When the (121) surface of Ba3Ge2B6O16 [P-1] is calculated with r2SCAN, the surface energy σ is 0.74 J/m2.
When Sc₅Ge₄ (scandium germanide) [Pnma, no. 62] is calculated with PBEsol, the magnetic moment per atom is 0.00 Bohr magnetons per atom.
We ran r2SCAN on K₂CeCu₂S₄ (potassium cerium copper sulfide) [C2/m, no. 12] and found that its crystallographic density D_x is 3.88 g/cm3, its formation energy with respect to competing phases is -9 meV atom⁻¹ and its cohesive energy (E_coh) is 4.19 eV/atom.
When Ti₆C₂O [C2/m, no. 12] is calculated with r2SCAN, the formation energy per atom is -1.13 eV/atom.
When PrPt₈P₂ (praseodymium platinum phosphide) [C2/m, no. 12] is calculated with r2SCAN, the average volume per atom is 16.4 Å3/atom.
We ran an optimally tuned hybrid (PBE-based, with a spin-orbit correction) on stannite Cu₂ZnSiTe₄ and found that its theoretical difference between the minimum direct gap and the fundamental gap with the optimally tuned hybrid functional is 0.13 eV.
When Li5PSe4Cl2 [Amm2] is calculated with rev-vdW-DF2, the formation energy per atom is -1.18 eV/atom.
We ran r2SCAN on Nb₃B₄ (niobium boride) [Immm, no. 71] and found that its shear modulus G is 215 GPa and its modulus of elasticity in tension is 514 GPa.
We ran r2SCAN on the (20-1) surface of NbW4 [C2/m] and found that its surface energy σ is 3.58 J/m2.
We ran r2SCAN+rVV10 on the (203̄) facet of NbBr₄ (niobium bromide) [C2/m, no. 12] and found that its surface energy σ is 0.15 J/m2.
When Na₂O₂ (sodium oxide) [P6̄2m, no. 189] is calculated with r2SCAN0, the magnetic moment per atom is 0.00 Bohr magnetons per atom.
We ran linear response in r2SCAN on Zr₃BN [Cmcm, no. 63] and found that its λ_e-ph is 0.50.
When the (001) facet of MgSiO₃ [Pbcn, no. 60] is calculated with r2SCAN, the surface energy σ is 1.29 J/m2.
When Ba₂GaGeN [P2₁/m, no. 11] is calculated with r2SCAN with the gap of HSE06, with independent particles, the k_film(248 nm) is 1.69 and the 248 nm refractive index (RI) of the film is 2.10.
When monoclinic Sm₂MoO₆ is calculated with HSE06 (remark: 4f levels left out), the theoretical band gap is 3.67 eV.
When huntite-type CeFe₃(BO₃)₄ is calculated with r2SCAN+U, the maximum zone-center phonon frequency without the nonanalytic correction is 1301 cm^-1, the fraction of the total IR intensity in the strongest line is 28 %, the I_IR of the most intense line is 6443 km/mol per formula unit, the volume-normalised total infrared band strength is 112.07 km/mol per Å³ and the ν (strongest IR line) is 1193 cm^-1.